Computed values

HSE06@PBE predicts that RuIn3 in P42/mnm (+2.4% biaxial strain in the (001) plane) (remark: doubtful: the step to a band edge, which was taken from another method's bands, may not hold here) has a calculated VBM–CBM gap of 0.4 eV.
DFT (LDA) gives nickeline (AsNi) in P6₃/mmc, no. 194 (-2.4% biaxial strain in the (0001) plane) a calculated VBM–CBM gap of 0.0 eV. Experimentally, unstrained AsNi (niccolite, P63/mmc) has a band gap of 0 eV (metallic, no gap).